- Sr17CaCu18P18 in P-3m1, (01-11) surface: r2SCAN meta-GGA surface formation energy 1.1 J m-2
- Mg2ZnAs2 in Ibca: HSE06 hybrid DFT calculated energy band gap 1.7 eV
- (01-11) intermetallic Fe2Al surface in P-3m1, No. 164: r2SCAN meta-GGA H adsorption energy (r2SCAN) -0.54 eV, E_ads of CH3 (r2SCAN) 0.58 eV, difference in adsorption energy (H minus CH3) at the r2SCAN level -1.12 eV
- aluminum zirconium nitride (AlZr4N3) in P63/mmc, No. 194, non-spin-polarized: r2SCAN meta-GGA volume 14 Å3/atom
- manganese cobalt silicide (Mn2Co3Si) in P-3m1, No. 164: r2SCAN meta-GGA largest site-resolved magnetic moment 3.05 μ_B, magnetic polarization J 1.58 T, magnitude of the spin polarisation of the Fermi-level density of states 100 %, energetic preference for ferromagnetism over the lowest-lying alternative ordering 75 meV per magnetic atom
- intermetallic YAu2Al3 in C2/m, No. 12: r2SCAN meta-GGA formation enthalpy -0.7 eV/atom
- TlPrTe2 in R-3m: r²SCAN+rVV10 mass density 6.82 g/cm3, ΔE vs. competing phases -25 meV/atom; vs measured: density = 6.76 g/cm³ (α-NaFeO2 type, X-ray density)
- Cu2SnSe2S in Cc, (110) surface: r2SCAN meta-GGA surface formation energy 0.4 J m-2
- hafnium cadmium antimonide (HfCd7Sb16) in I222, No. 23, (110) facet: r²SCAN+rVV10 (remark: perhaps lowered by a distortion) surface formation energy 0.5 J m-2
- intermetallic La8Ir24Ga15Al in Cmm2, No. 35: r2SCAN meta-GGA magnetic moment per atom 0.0 μB per atom
- lead aluminum oxide (PbAl2O5) in Cmcm, No. 63: r2SCAN meta-GGA calculated energy band gap 2.0 eV
- molybdenum manganese boride (MoMn2B4) in Immm, No. 71: r2SCAN meta-GGA mass density 6.92 g/cm3, ΔE vs. competing phases 12 meV/atom, cohesive energy per atom 5.71 eV/atom, DOS at the Fermi level 0.32 per eV per atom